Calculated properties

compound, case, theory, remark, result
perovskite PbTiO3 with 6 Zr for Ti in 8 formula units, "one quasi-random cell, stress-free, space group Cc, pseudocubic axes a ≤ b ≤ c, single domain at 0 K and fixed strain", r2SCAN+rVV10 with PBEsol's Born charges and ε∞, "not checked against measurements; the cell is polar, so this may be a frozen ferroelectric's response", "b-axis relative permittivity between −1 and +1 MV/cm 129; induced polarization ΔPb at 1 MV/cm (E ∥ b, polarity with the weaker response) 8.15 μC cm⁻²; stored energy density at 1 MV/cm along the b axis for the stiffer field polarity 3.82 J/cm³; electric-field-induced polarisation under 1 MV/cm in the more polarisable sense of the b axis 14.52 μC cm⁻²; energy storage density at 1 MV/cm along b, in the softer direction 8.44 J/cm³"
the reaction MoCl4* → MoCl3* + Cl* on Mo(321) precovered with 7.2 Cl per nm², 1.11 nm² cell, r2SCAN+rVV10//rev-vdW-DF2, "the same calculation in rev-vdW-DF2 missed its lab check on clean surfaces' barriers; the layer rearranges into a higher form than its reference, and a lower one may exist; an adsorbed state may be short-lived; it may split as it lands; the saddle has no imaginary mode on a rigid slab; the saddle is mainly another motion than the bond's breaking", energy barrier for the surface reaction from the adsorbed initial state 0.02 eV